[vdW-DF2] Cl adatom on a bare Ru(0001) slab, coverage 0.99 per nm² (remark: the same calculation in r2SCAN+rVV10 missed its lab check): adsorption energy, defined as E(adsorbate/surface) − E(surface) − E(free adsorbate) = -3.39 eV, adsorption energy relative to ½ Cl2 = -2.26 eV
[transition-state theory on optB88-vdW//r2SCAN+rVV10] bare TiSi2 (C54) (001), reaction Hf(NMe2)4 → Hf(NMe2)3* + NMe2* (Hf(NMe2)4 = tetrakis(dimethylamido)hafnium) at a full inhibitor layer of trimethoxy(propyl)silane (bound by Si(nPr)(OMe)3 → SiC5H13O2* + CH3O*; 1.3 per nm²), 1.57 nm² cell, gas at 10 Pa (remark: not checked against measurements; from a constrained structure, not a true saddle; the slab has a lower form; with estimated vibrations): common logarithm of the forward reaction rate coefficient (per second, from the adsorbed state) at 250 °C = -11.2
[RPBE] Si substituting for Mo at the Σ3 (111)[1-10] symmetric tilt grain boundary in bcc Mo, one Si atom per 0.17 nm² of boundary, pulled along its normal at 0 K with the lateral lattice held, 30-site bicrystal 4.5 Å across at its narrowest with boundaries 14 Å apart, strain counted from the clean bicrystal's length, tension positive: tensile stress at 0% strain = 4.2 GPa, tensile stress at 3% strain = 11.7 GPa, tensile stress at 6% strain = 18.0 GPa, tensile stress at 9% strain = 22.9 GPa, tensile stress at 12% strain = 26.3 GPa
[rev-vdW-DF2] Ni_2 on clean GaN(10-10), lowest form found, unreacted with the surface (remark: the same calculation in r2SCAN+rVV10 missed its lab check): binding energy per atom relative to isolated adatoms (positive = bound) = 0.47 eV, energy cost of splitting off one atom as an isolated adatom = 0.94 eV, per-atom energy with the bulk metal as zero = 1.38 eV